GeMg2O6Sn [R3, #146] / LDA (remark: doubtful: it includes the strain energy of another functional's geometry) / energy of mixing from MgGeO3 and MgSnO3 in the R32 structure: -1.271 meV/atom
HgSnTi2(110) slab [Pmmm, #47], 7.3 Å thick layer / PBEsol / mean distance to the nearest neighbour: 2.845 Å / distance between the film's outermost nuclei: 5.482 Å / shortest distance between two atoms: 2.788 Å
Zr2Ta5C7 [P-1], neutral Zr-on-Ta antisite (site 3 of 3), 28-atom cell, from the pure elements / r²SCAN / defect formation energy: -0.6 eV
CdCl2 (cadmium chloride) [R-3m, #166], 2D form, thickness of 2 layers / HSE06 / electron affinity: 3.7 eV
monoclinic zirconium dioxide [P21/c, #14], point defect Va_Zr (q = 0), 24-atom cell, Zr-rich growth conditions / PBEsol / defect formation energy: 16.7 eV
La3YAl4O12 [Im-3m] / MACE-MPA-0+D3(BJ) (machine-learned potential) / volume: 11 Å³/atom
Al2CO (aluminum monoxycarbide) [P-6m2, #187], (11-20) surface, 3.5 Å thick layer / HSE06@PBE / computed band gap: 3.1 eV
B3NP2(100) slab [Imm2, #44], 9.0 Å thick layer / HSE06 / electron affinity: 4.2 eV
Ga2In2Sr(010) slab [Imm2, #44], 7.3 Å thick layer / PBE+D4 / computed band gap: 0.0 eV
CCs2GeS [P-6m2, #187] / PET-OMAD-S (machine-learned potential) / elastic constant C44: 6.71 GPa / Poisson's ratio (Hill average): 0.272 / longitudinal speed of sound in a polycrystal: 3.329 km/s / transverse speed of sound in a polycrystal: 1.863 km/s / elastic Debye temperature: 209.9 K
AgCuS (silver copper sulfide) [Pnma, #62], (010) surface, 7.9 Å thick layer / r²SCAN / ionization energy: 5.6 eV
B4FeMg(11-20) slab [P6/mmm, #191], 4.5 Å thick layer / PBE / work function: 4.8 eV